With DFT-r2SCAN, we obtain for CoMo₅Ta₂ [Pmmm, no. 47] (at the lattice parameters of W₂Mo₅Co) an avg. NN distance r_NN of 2.663 angstrom and a ⟨d_NN⟩ (Ta site, 14-fold coordination) of 2.883 angstrom.
Calculations on Al₃InN₂P₂ [Cmm2, no. 35] with DFT-PBEsol yield a density of states within about 0.2 eV of the Fermi energy of 0.105 states/eV per atom.